Simulation summary

pristine TiN(100), reaction Ru(dmbd)(CO)3 → Ru(dmbd)(CO)2* + CO* (Ru(dmbd)(CO)3 = tricarbonyl(2,3-dimethylbutadiene)ruthenium) at a full inhibitor layer of acetic acid (bound by AcOH → C2H3O2* + ½ H2; 5.6 per nm²), 1.78 nm² supercell, gas pressure 10 Pa; transition-state theory on rev-vdW-DF2//r2SCAN+rVV10 (remark: not checked against measurements; from a constrained structure, not a true saddle; with estimated vibrations); log10 of the fraction of impinging molecules that react at 250 °C: -38.3